Simulation summary

## amorphous mixed oxide of indium, gallium and zinc in the atomic proportions 1:1:2, In atom (neighbours O at 2.09, 2.16, 2.18, 2.24 and 2.34 Å; H at 2.20 Å; nearest metal Zn at 2.91 Å; 2.09 Å from the defect) at an O vacancy holding one H (charge 0; as H on metal; the missing O was bonded to 1 In, 1 Ga and 2 Zn; nearest metals Zn at 1.9 Å, Ga at 2.0 Å, In at 2.1 Å, Zn at 2.3 Å and Zn at 3.4 Å)
LAK on r2SCAN geometries results
remark: not checked against measurements; a learned potential made the glass; it may ionize in a larger cell; the isotropic part lacks core polarization; this form is never the stable one in HSE06
isotropic hyperfine parameter a for In-115: 85.0 MHz
principal hyperfine parameter Aii of ¹¹⁵In (smallest in magnitude): 82.0 MHz
¹¹⁵In hyperfine interaction along the principal axis of second-strongest coupling: 82.0 MHz
¹¹⁵In A-tensor principal value (largest by absolute value): 90.0 MHz

## amorphous In-Ga-Zn oxide (In:Ga:Zn = 4:1:1), In atom (neighbours O at 2.12, 2.14, 2.18, 2.19, 2.20 and 2.28 Å; nearest metal In at 3.13 Å; 2.72 Å from the defect) at interstitial H (charge 0; as H on metal; nearest metals Zn at 1.7 Å, In at 2.7 Å, In at 2.7 Å, In at 2.8 Å and In at 3.0 Å)
LAK on r2SCAN geometries results
remark: a learned potential made the glass; the isotropic part lacks core polarization; this form is never the stable one in HSE06
isotropic hyperfine parameter a for In-115: -68.7 MHz
principal hyperfine parameter Aii of ¹¹⁵In (smallest in magnitude): -66.2 MHz
¹¹⁵In hyperfine interaction along the principal axis of second-strongest coupling: -67.8 MHz
¹¹⁵In A-tensor principal value (largest by absolute value): -72.1 MHz

## amorphous ternary oxide containing indium and zinc in a mole ratio of 1 to 3, In atom (neighbours O at 2.06, 2.08, 2.10, 2.19 and 2.27 Å; nearest metal Zn at 3.07 Å; 4.53 Å from the defect) at interstitial H (charge 0; as H on metal; nearest metals Zn at 1.7 Å, Zn at 2.1 Å, Zn at 2.8 Å, Zn at 3.0 Å and Zn at 3.1 Å)
HSE06 on r2SCAN geometries results
remark: a learned potential made the glass; the structure isn't a minimum in HSE06; this method's Ga and In couplings were 30 to 70% too small in two measured radicals; the isotropic part lacks core polarization; this form is never the stable one in HSE06
isotropic hyperfine parameter a for In-115: -22.2 MHz
principal hyperfine parameter Aii of ¹¹⁵In (smallest in magnitude): -20.6 MHz
¹¹⁵In hyperfine interaction along the principal axis of second-strongest coupling: -22.9 MHz
¹¹⁵In A-tensor principal value (largest by absolute value): -23.0 MHz

## reduced-density amorphous InGaZnO4 (ρ = 5.24 g cm⁻³), In atom (neighbours O at 2.06, 2.06, 2.21, 2.23 and 2.23 Å; nearest metal Zn at 3.14 Å; 5.02 Å from the defect) at an O vacancy (charge +1; the missing O was bonded to 2 Ga and 1 Zn; nearest metals Ga at 1.6 Å, Ga at 1.8 Å, Zn at 2.0 Å, Zn at 3.1 Å and Ga at 3.7 Å)
HSE06 on r2SCAN geometries results
remark: not checked against measurements; a learned potential made the glass; this method's Ga and In couplings were 30 to 70% too small in two measured radicals; the isotropic part lacks core polarization; this form is never the stable one in HSE06
isotropic hyperfine parameter a for In-115: 38.3 MHz
principal hyperfine parameter Aii of ¹¹⁵In (smallest in magnitude): 35.9 MHz
¹¹⁵In hyperfine interaction along the principal axis of second-strongest coupling: 36.2 MHz
¹¹⁵In A-tensor principal value (largest by absolute value): 42.8 MHz